Calculated properties

HfTiC$_{2}$ (space group R$\bar{3}$m) was studied in r²SCAN, where its energy of formation equals -0.99 eV per atom.
Within r²SCAN, Co$_{3}$Ga$_{2}$Sn$_{2}$ (space group Immm) is found to have a shear modulus of 62 GPa and a Young's modulus of 161 GPa.